DFT results

crystal	symmetry	method	result
Na3TbMo2O6	C2/m	r2SCAN+U	C$_{46}$ 4.2 GPa
Ca1 Mg3 N4 Si1	I4$_1$/a	r2SCAN	C$_{11}$ 223 GPa; C$_{12}$ 81.9 GPa; C$_{13}$ 80.2 GPa; C$_{33}$ 234 GPa; C$_{44}$ 69.7 GPa; C$_{66}$ 102 GPa
Sr3Rh2Zn	R-3c	r2SCAN	C$_{11}$ 68.0 GPa; C$_{12}$ 29.3 GPa; C$_{13}$ 29.4 GPa; C$_{33}$ 126 GPa; C$_{44}$ 16.3 GPa; C$_{14}$ 0.1 GPa
As4 Ni2 Rh2 Zr3	Pm	r2SCAN	C$_{11}$ 212 GPa; C$_{12}$ 107 GPa; C$_{13}$ 122 GPa; C$_{22}$ 217 GPa; C$_{23}$ 133 GPa; C$_{33}$ 217 GPa
As2Se5	Fdd2	r2SCAN+rVV10	C$_{44}$ 6.8 GPa; C$_{55}$ 14.0 GPa; C$_{66}$ 7.8 GPa
C2H12O4S	P21/c	r2SCAN+rVV10	C$_{11}$ 18.4 GPa; C$_{12}$ 9.8 GPa; C$_{13}$ 8.9 GPa; C$_{22}$ 14.5 GPa; C$_{23}$ 8.0 GPa; C$_{33}$ 26.7 GPa
Ca1 Cu1 O7 P2	P$\bar{1}$	r2SCAN	C$_{24}$ 7.5 GPa; C$_{25}$ -1.3 GPa; C$_{26}$ 23.9 GPa; C$_{34}$ 4.2 GPa; C$_{35}$ -15.3 GPa; C$_{36}$ -6.9 GPa
TaVB	Pnma	r2SCAN	C$_{44}$ 193 GPa; C$_{55}$ 135 GPa; C$_{66}$ 206 GPa